Simulation summary

With PBEsol against the same mixture relaxed again, we obtain for Sc<sub>9</sub>Bi<sub>5</sub>O<sub>5</sub> (P4/n) (compare: mixture) an energy in PBEsol above the mixture of its competing phases of 4 meV per atom.
Calculations on Zn14AuHf13O42 (P1) (compare: mixture) with PBEsol against the same mixture relaxed again yield an energy in PBEsol above the mixture of its competing phases of 93 meV per atom.